First-principles data

At the r2SCAN, against HSE06's band edges level, F$_{i}$ in GaAl$_{3}$O$_{6}$ in R3 shows a defect's donor level, below the conduction-band bottom of 4.17 eV, a defect's deepest level, from the nearer band edge of 2.66 eV and a defect's acceptor level, above the valence-band top of 2.66 eV.

According to r2SCAN, against HSE06's band edges, Fe$_{Lu}$ in Lu$_{2}$S$_{3}$ in Ia-3 has a defect's donor level, below the conduction-band bottom of 2.98 eV, a defect's acceptor level, above the valence-band top of 1.63 eV and a defect's deepest level, from the nearer band edge of 1.60 eV.

At the a hydrogen-like model (on r2SCAN's band mass) level, K$_{i}$ in β′-MoO$_{3}$ in P2$_{1}$/c (remark: a hydrogen-like estimate) shows a defect's donor level, below the conduction-band bottom of 0.01 eV and a defect's deepest level, from the nearer band edge of 0.01 eV.

According to r2SCAN+rVV10, against HSE06's band edges, interstitial H in CaSnSeS in R3m has a defect's donor level, below the conduction-band bottom of 1.15 eV, a defect's acceptor level, above the valence-band top of 0.46 eV, a defect's deepest level, from the nearer band edge of 0.46 eV and a formation energy of interstitial H⁺ at the valence-band top of 1.27 eV.